DFT results

formula	space group	system	theory	remark	mean atomic volume [Å^3/atom]
rhombohedral TiVMo2O6	R3	(0001) in-plane biaxial strain of +3.6%	PBEsol	doubtful: it relaxed to a cell whose proportions differ from the given one's by over 8%	10
AuPt2Sn	P4/mmm	-	PET-OMat-S (machine-learned potential)	-	18
tetragonal CaRh2GaSi	I4mm	at 15 gigapascals	PET-OMat-S (machine-learned potential)	-	16
HgCd2S2Se	Imm2	-	LDA	-	25